Computed values

We ran PBEsol on La4SnPbO10 (P2/m) (+1.5% uniaxial strain along [010]) and found that its calculated band gap Eg is 1.2 eV. When AlCoNbRu (Pmmm, no. 47) is calculated with HSE06 (remark: without LO-TO splitting), the top zone-centre optical mode is 340 cm^-1. We ran DD-r2SCANH on C6H4F4Br2N2 (P-1, no. 2) (on the lattice of C6H4F4I2N2) and found that its calculated band gap Eg is 7.5 eV. We ran SevenNet-l3i5 (machine-learned potential) on Ag2In3Ni (P3m1, no. 156) and found that its single-crystal elastic constant C11 is 52.10 GPa, its single-crystal elastic constant C12 is 47.68 GPa, its single-crystal elastic constant C13 is 54.08 GPa, its single-crystal elastic constant C33 is 84.73 GPa and its single-crystal elastic constant C44 is -24.97 GPa. When Cu3Ti2 (I4/mmm, no. 139) (-0.5% biaxial strain in the (001) plane) is calculated with optB88-vdW, the magnetic moment is 0.2 Bohr magnetons per atom. We ran r2SCAN on Al3Cr (I4/mmm, no. 139) (-2% uniaxial strain along [001]) (remark: not the ground state) and found that its magnetic moment is 0.6 Bohr magnetons per atom. When Al2Cu2IrPt (Fmm2, no. 42) is calculated with r2SCAN, the average volume per atom is 14 Å3/atom. When C6H8O4 (P1, no. 1) (at 4 GPa) is calculated with LDA (remark: doubtful), the CBM effective mass is 2.45 m_e. When S6SeSn2Ta2Te (Cm, no. 8) is calculated with PET-OMAD-S (machine-learned potential), the shear modulus (VRH average) is 17.80 GPa, the polycrystalline Young's modulus (Hill) is 41.75 GPa, the Poisson's ratio (Hill) is 0.173, the longitudinal wave velocity of the polycrystalline aggregate is 2.787 km/s, the isotropic aggregate VS is 1.752 km/s and the Debye characteristic temperature from elastic data is 199.6 K. We ran PET-OMAD-S (machine-learned potential) on CGe3Si3Sn (P3m1, no. 156) and found that its average volume per atom is 20 Å3/atom. We ran LDA on Mn5Fe2Co3 (P4/mmm) (+2% biaxial strain in the (100) plane) and found that its electron spin polarization in an energy window around EF is 76.07 % and its highest spin magnetic moment among all atomic sites is 2.886 Bohr magnetons. When SeO2 (P212121) is calculated with r2SCAN+D3(BJ) (remark: doubtful), the CBM effective mass is 1.94 m_e.